compound	space group	method	result
OsRu$_{3}$Se$_{8}$	R$\bar{3}$	GGA-PBEsol	transverse sound velocity v$_{t}$ of the polycrystalline aggregate 3.428 km/s; θ$_{D}$ from the mean sound velocity 437.1 K
Co$_{2}$GeLaP	I4mm	GGA-PBEsol	transverse sound velocity v$_{t}$ of the polycrystalline aggregate 3.047 km/s; θ$_{D}$ from the mean sound velocity 402.5 K
InGaAlPTe3	Cm	r2SCANh	energy relative to the composition-weighted average of Ga$_{2}$AlPTe$_{3}$ and In$_{2}$AlPTe$_{3}$ in their Cm forms -2.452 meV per atom
Br$_{5}$K$_{2}$MoO	I4mm	LDA	maximum local spin moment 0.813 μB